{"formula": "PbGe2SeTe2", "sg": "No. 156", "case": "Ge_Pb×, 24-atom cell, from the pure elements", "xc": "DFT-PBEsol", "defect formation enthalpy ΔHf [eV]": 0.52}
{"formula": "LaSi2TaO8 (100) surface", "sg": "No. 119", "case": "6.9 Å film", "xc": "DFT-PBEsol", "surface energy γ [J/m2]": 0.54}
{"formula": "GaBAl10N12", "sg": "No. 1", "xc": "DFT-PBE", "mass per unit volume [g/cc]": 3.487, "average nearest-neighbor distance ⟨dNN⟩ [Å]": 1.834, "a-axis length [Å]": 5.856, "lattice parameter b [Å]": 6.195, "c-axis lattice parameter [Å]": 7.924, "mean interatomic distance between gallium and its 4 nearest neighbouring atoms [Å]": 1.978}
{"formula": "gaspéite (nickel carbonate)", "case": "Au_Ni, 1 in 8", "xc": "PW91", "computed largest energy gap near the Fermi level [eV]": 0.757, "computed energy gap between occupied and unoccupied states [eV]": 0.000}
{"formula": "LaCu2Si2 (100) surface", "sg": "No. 139", "case": "6.2 Å film", "xc": "DFT-PBE", "vacuum work function [eV]": 3.66}
{"formula": "GeP", "sg": "C2/m", "xc": "PBE+D3(BJ)", "electron effective mass m* [m0]": 0.26}
{"formula": "orthorhombic antimony selenide", "case": "isolated sheet, 2 layers", "xc": "HSE06@PBE", "computed band-gap energy [eV]": 1.22, "observed": "bulk Sb2Se3 (Pnma): band gap 1.2 eV (300 K)"}
{"formula": "SnSTe", "sg": "No. 156", "case": "isolated sheet, 1 layer", "xc": "r²SCAN+D3(BJ)", "cleavage energy Ecl [J/m2]": 0.32}
{"formula": "CuCrS2", "sg": "R3m", "case": "(11-20) surface, 5.2 Å film", "xc": "DFT-PBEsol", "highest spin moment of any atom [Bohr magnetons]": 2.727}
{"formula": "Sn3SSe5", "sg": "No. 146", "xc": "PET-OMat-S+D3(BJ) (machine-learned potential)", "Voigt–Reuss–Hill shear modulus [GPa]": 18.99, "Hill-averaged Young's modulus [GPa]": 48.85, "C11 [GPa]": 110.6, "C12 [GPa]": 37.47, "C13 [GPa]": 19.10, "C33 [GPa]": 34.25}
{"formula": "NbW2 (010) surface", "sg": "No. 69", "case": "4.6 Å film", "xc": "DFT-PBE", "surface energy γ [J/m2]": 2.85}
{"formula": "ordered Mg0.5Zn0.5O (010) surface", "sg": "No. 26", "case": "11.2 Å film", "xc": "DFT-r2SCAN", "average nearest-neighbor distance ⟨dNN⟩ [Å]": 1.927, "film thickness measured between the outermost atomic centers [Å]": 9.293, "min. internuclear distance [Å]": 1.881}
{"formula": "manganese bismuth", "sg": "No. 194", "case": "Sb_Bi, 6.25% Sb", "xc": "DFT (LDA)", "total magnetic moment per cell [Bohr magnetons]": 47.16, "highest spin moment of any atom [Bohr magnetons]": 2.946}
{"formula": "HfZrTiN3", "sg": "C2", "case": "O substituting for N (site 2 of 3), 1 in 15", "xc": "DFT-PBEsol", "a-axis length [Å]": 5.427, "lattice parameter b [Å]": 9.423, "c-axis lattice parameter [Å]": 3.138, "mean dopant–neighbour distance over the 6 closest atoms [Å]": 2.310, "per-atom volume change ΔV/V0 [%]": 0.188}
{"formula": "fcc platinum (110) surface", "case": "7.0 Å film", "xc": "MACE-MPA-0 (machine-learned potential)", "surface energy γ [J/m2]": 1.97, "observed": "Pt (Fm-3m): mean surface energy 2.28 J/m² (solid at melting point)"}
{"formula": "WZrS2Te2", "sg": "No. 187", "case": "Se_Te, 1 in 8", "xc": "SevenNet-0 (machine-learned potential)", "remark": "doubtful: it includes the strain energy of another functional's geometry", "ΔE_sub [eV]": -0.56}
{"formula": "diyttrium carbide", "case": "(11-20)-oriented slab, about 7 Å thick", "xc": "DFT-r2SCAN", "density of electronic states g(E) within roughly 0.2 eV on either side of the Fermi level [states/eV per atom]": 0.752}
{"formula": "Sc2GeHfO7 (010) surface", "sg": "No. 8", "case": "8.8 Å film", "xc": "DFT-PBEsol", "electron affinity [eV]": 2.86}
{"formula": "TaSi5Ge6", "sg": "No. 115", "case": "Si_Ge× (site 1 of 3), 24-atom cell, from the pure elements", "xc": "DFT (LDA)", "remark": "doubtful: it includes the strain energy of another functional's geometry", "defect formation enthalpy ΔHf [eV]": -0.02}
{"formula": "pyrite iron disulfide (001) surface", "case": "10.6 Å film", "xc": "DFT-PBE", "remark": "doubtful", "electron affinity [eV]": 4.32}
{"formula": "HfTiN2", "sg": "P4/mmm", "case": "(110) surface, 8.8 Å film", "xc": "DFT-PBE", "density of electronic states g(E) within roughly 0.2 eV on either side of the Fermi level [states/eV per atom]": 0.499}
{"formula": "B-tantalum pentoxide", "sg": "No. 15", "case": "V_Ta×, 28-atom cell, Ta-rich", "xc": "DFT-PBEsol", "defect formation enthalpy ΔHf [eV]": 13.31}
{"formula": "Ni2GeSi", "sg": "Pmm2", "case": "(110) surface, 9.1 Å film", "xc": "DFT-PBEsol", "remark": "doubtful: it includes the strain energy of another functional's geometry", "surface energy γ [J/m2]": 1.15}
{"formula": "CSi3", "sg": "R3m", "xc": "DFT-PBEsol", "a-axis length [Å]": 3.306, "c-axis lattice parameter [Å]": 17.98, "mass per unit volume [g/cc]": 2.817, "average nearest-neighbor distance ⟨dNN⟩ [Å]": 2.012, "min. internuclear distance [Å]": 1.905}